Calculated properties

Formula, System, Method, Remark, "Layer-averaged cation Bader charge (cation layer 7, numbered from the positive face of the polarisation) [e]", "Layer-averaged cation Bader charge (cation layer 8, numbered from the positive face of the polarisation) [e]"
a free-standing (101) film of 8 cation layers cut from polar orthorhombic (Pca21) HfO2, "polar axis c, with 1 × (3 O replaced by 2 N) on each face per 36 Å² cell, faces named by its polarization as cut", r2SCAN+rVV10, "not checked against measurements; the film left that phase as it relaxed, and what it became depends on the search", 2.57, 2.45